First-principles data

## cubic xenon (100)/cubic ruthenium ditelluride (100) interface
r²SCAN+rVV10 results
work of separation (WoS): 0.241 J/m²
minimum distance across the interface d_min: 3.44 Å
interfacial dipole shift: -0.705 eV

## orthorhombic nickel monosilicide (001)/α-CaF2 (111) interface
r²SCAN+rVV10 results
remark: this method failed a lab check: work of separation
work of separation (WoS): 0.480 J/m²

## Fm-3m MgO(100) on I-42d ZnSnSb2(100)
r²SCAN+rVV10 results
work of separation (WoS): 0.187 J/m²
minimum distance across the interface d_min: 3.17 Å
interfacial dipole shift: -0.123 eV

## Pnma Ru2Si(010) on Pnma Pd3B(001)
r²SCAN+rVV10 results
work of separation (WoS): 3.90 J/m²
minimum distance across the interface d_min: 2.03 Å
Φ(Ru2Si) − Φ(Pd3B): -0.157 eV

## P63/mmc Ti2AlN(0001) on Fm-3m Xe(111)
r²SCAN+rVV10 results
remark: this method failed a lab check: work of separation
work of separation (WoS): 0.176 J/m²

## Fm-3m CaF2(110) on F-43m GaAs(100), fit 4
r²SCAN+rVV10 results
work of separation (WoS): 0.571 J/m²
minimum distance across the interface d_min: 1.94 Å
interfacial dipole shift: -1.91 eV

## Pm-3m BaMoO3(110) on Fm-3m ThO2(110)
r²SCAN+rVV10 results
remark: this method failed a lab check: work of separation
work of separation (WoS): 1.44 J/m²

## cubic aluminum arsenide (110)/monoclinic alumina (100) interface, lattice match 2
r²SCAN+rVV10 results
work of separation (WoS): 0.306 J/m²
minimum distance across the interface d_min: 1.91 Å
interfacial dipole shift: 1.08 eV

## B1 lithium fluoride (100)/tetragonal barium titanate (100) interface
r²SCAN+rVV10 results
work of separation (WoS): 1.38 J/m²
minimum distance across the interface d_min: 2.09 Å
interfacial dipole shift: -0.726 eV

## monoclinic Ta2Se3 (10-1)/1:2 ordered perovskite barium magnesium niobate (11-20) interface
r²SCAN+rVV10 results
remark: this method failed a lab check: work of separation
work of separation (WoS): 1.03 J/m²

## hexagonal ruthenium (10-10)/tetragonal yttrium disilicide (001) interface
r²SCAN+rVV10 results
work of separation (WoS): 4.65 J/m²
minimum distance across the interface d_min: 2.27 Å
Φ(Ru) − Φ(YSi2): 0.264 eV

## face-centered cubic aluminum (100)/hexagonal tantalum diboride (10-11) interface
r²SCAN+rVV10 results
work of separation (WoS): 2.40 J/m²
minimum distance across the interface d_min: 2.16 Å
Φ(Al) − Φ(TaB2): -0.00972 eV

## rhombohedral cadmium chloride (0001)/hexagonal yttrium fluorosulfide (0001) interface
r²SCAN+rVV10 results
work of separation (WoS): 0.412 J/m²
minimum distance across the interface d_min: 2.41 Å
interfacial dipole shift: -0.0352 eV

## cubic aluminum phosphide (110)/monoclinic copper germanium sulfide (010) interface
r²SCAN+rVV10 results
work of separation (WoS): 1.95 J/m²
minimum distance across the interface d_min: 2.23 Å
interfacial dipole shift: -0.465 eV

## Amm2 KNbO3(010) on Pbam PbZrO3(001)
r²SCAN+rVV10 results
work of separation (WoS): 0.835 J/m²
minimum distance across the interface d_min: 2.16 Å
interfacial dipole shift: -0.837 eV

## tetragonal AlGaAs2 (100) [zincblende (110)]/rhombohedral RbLaO2 (10-14) interface, lattice match 2
r²SCAN+rVV10 results
work of separation (WoS): 0.753 J/m²
minimum distance across the interface d_min: 1.74 Å
interfacial dipole shift: 2.12 eV

## cubic zinc sulfide (110)/β-TeO3 (01-12) interface
r²SCAN+rVV10 results
work of separation (WoS): 1.18 J/m²
minimum distance across the interface d_min: 1.90 Å
interfacial dipole shift: -2.34 eV

## Fm-3m Li2S(110) on F-43m AlP(110)
r²SCAN+rVV10 results
work of separation (WoS): 1.56 J/m²
minimum distance across the interface d_min: 2.38 Å
interfacial dipole shift: -1.69 eV

## Pna21 MgGeN2(010) on 4H SiC(11-20)
r²SCAN+rVV10 results
work of separation (WoS): 4.52 J/m²
minimum distance across the interface d_min: 1.74 Å
interfacial dipole shift: -1.87 eV

## fcc copper (100)/cubic sodium chloride (100) interface
r²SCAN+rVV10 results
remark: this method failed a lab check: work of separation
work of separation (WoS): 0.432 J/m²

## C2/m HgCdO2(11-1) on P-1 Ca2V2O7(001)
r²SCAN+rVV10 results
work of separation (WoS): 1.16 J/m²
minimum distance across the interface d_min: 1.89 Å
interfacial dipole shift: -2.04 eV

## P63/mmc NbSe2(0001) on Fm-3m LaTe(100)
r²SCAN+rVV10 results
work of separation (WoS): 1.65 J/m²
minimum distance across the interface d_min: 2.81 Å
Φ(NbSe2) − Φ(LaTe): 2.95 eV

## cubic barium fluoride (111)/α-CaF2 (110) interface, lattice match 2
r²SCAN+rVV10 results
work of separation (WoS): 0.806 J/m²
minimum distance across the interface d_min: 2.24 Å
interfacial dipole shift: 0.603 eV

## orthorhombic calcium metaborate (101)/tetragonal BaAl2Te4 (100) interface
r²SCAN+rVV10 results
work of separation (WoS): 0.336 J/m²
minimum distance across the interface d_min: 2.67 Å
interfacial dipole shift: -1.10 eV